PET-OMat-S (machine-learned potential) gives the (101) facet of NaBeP in P4/nmm (13.0-Å-thick slab) a surface energy of 0.70 J/m2.
DFT (r2SCAN) gives vanadium substituting for Fe in L12 Fe3Pt in Pm-3m (on 1 of 24 sublattice sites) (remark: doubtful: it includes the strain energy of another functional's geometry) a substitution energy of -0.45 eV.
optB86b-vdW predicts that In substituting for Ag (site 1 of 3) in SrAg6As2 in P4/mmm (on 1 of 24 sublattice sites) has a density of states within about 0.4 eV of the Fermi level of 0.336 states/eV per atom.
hybrid DFT (HSE06) gives the (11-20) facet of Sn3Ge4C in P3m1 (6.1-Å-thick slab) a calculated band gap of 0.00 eV.
DFT (r2SCAN) predicts that Sn substituting for Nb in Nb3S4 in P63/m (on 1 of 12 sublattice sites) has a substitution energy of 3.68 eV.
r²SCAN+D3(BJ) gives a neutral S vacancy (site 6 of 7) in Nb2Mo2S7Se in Pm (24-atom host supercell, chemical potentials taken from the elemental phases) a formation energy of 3.24 eV.
DFT (PBEsol) gives Sc5Co4Sn in P4/mmm (remark: without LO-TO splitting) a highest zone-center phonon frequency of 312 cm-1.
DFT (PBEsol) predicts that the (110) facet of Al2NP in Pmc21 (15.1-Å-thick slab) has a surface energy of 0.92 J/m2.
EV93 predicts that the (010) facet of In2Al3P3As2 in Imm2 (8.1-Å-thick slab) has an ionization energy of 4.86 eV.
WC predicts that the (100) surface of La2AlSi in P21/m (5.8 Å film) has a work function of 3.28 eV.
DFT (r2SCAN) gives the (11-20) facet of Co2Pd2Ni3 in R3m (5.1-Å-thick slab) a mean distance to the nearest neighbour of 2.397 Å, a distance between the film's outermost nuclei of 4.314 Å and a shortest distance between two atoms of 2.290 Å.
DFT (r2SCAN) predicts that Hf3Ir2PdZnIn2 in Amm2 has a formation energy of -0.74 eV/atom.
PET-MAD-S 1.6 (machine-learned potential) gives CdHgZn2TeSe3 in Pm a transverse speed of sound in a polycrystal of 1.733 km/s and an elastic Debye temperature of 192.1 K.
PET-MAD-S 1.6+D3(BJ) (machine-learned potential) gives Zr2S3Se in Pmn21 a volume of 23.7 Å³/atom.
r²SCAN+D3(BJ)+SOC predicts that a sheet of Pt2Se3Te in Pm (1 layer) (remark: doubtful) has an ionization energy of 5.04 eV.
DFT (r2SCAN) predicts that the (100) facet of UCuPO in P4/nmm (7.4-Å-thick slab) (remark: doubtful: it includes the strain energy of another functional's geometry) has a surface energy of 1.17 J/m2.
DFT (r2SCAN) predicts that the (100) surface of La3Pd2Si2N3 in I4/mmm (5.8 Å film) has a surface energy of 1.37 J/m2.
optB88-vdW gives the (110) facet of Heusler ScPd2Sn (9.2-Å-thick slab) a work function of 4.04 eV.
DFT (r2SCAN) gives C substituting for P in CaRhP in P213 (on 1 of 8 sublattice sites) a substitution energy of 2.62 eV.
TM gives a neutral In vacancy (4-fold site) in LaPdAg2In4 in R-3m (32-atom supercell) a density of states within about 0.4 eV of the Fermi level of 0.446 states/eV per atom.
DFT (PBEsol) predicts that a neutral Li interstitial in YbCrO3 in Pnma (40-atom cell) has a largest shift of a host atom of 0.311 Å.
hybrid DFT (HSE06) gives N substituting for Ge (site 2 of 4) in SnGe5 in C2221 (on 1 of 20 sublattice sites) (remark: doubtful: it includes the strain energy of another functional's geometry) a substitution energy of 2.73 eV.
hybrid DFT (HSE06) predicts that the (11-20) surface of Sc2SeS in P63/mmc (7.3 Å film) has a calculated band gap of 0.00 eV.
DFT (LDA) predicts that the (10-10) facet of Sc3Cu3SiGe2 in P-62m (16.7-Å-thick slab) has a work function of 3.30 eV.
r²SCAN+SOC predicts that β-Ti3Au has a density of states within about 0.4 eV of the Fermi level of 1.002 states/eV per atom.
hybrid DFT (HSE06) gives Pb substituting for Sb in a sheet of CoSb2O3Br2 (Pb doping level: 12.5%) (remark: not the ground state) a calculated gap between filled and empty levels of 1.766 eV, a net spin moment of the cell of 13 μB and a largest spin moment on one atom of 2.964 μB.
rVV10 predicts that GaSF in P3m1 has a hole mass (harmonic mean over directions) of 1.751 m_e.
r²SCAN+rVV10 gives a neutral S vacancy in W2SSeTe2 in P3m1 (24-atom cell) a calculated gap between filled and empty levels of 0.114 eV.
LAK gives Mg2SbAs3 in Cmc21 a median energy of the optical transitions of 4.022 eV.
PBEsol+U gives MgZnSi2Sb2As2 in C2 a volume of 25.3 Å³/atom.
DFT (PBEsol) predicts that the (11-20) facet of Ta4AuSiC2 in P-6m2 (7.9-Å-thick slab) has a work function of 4.21 eV.
DFT (PBEsol) gives Zr3Ti3SiAs2 in P-62m a volume of 17.2 Å³/atom.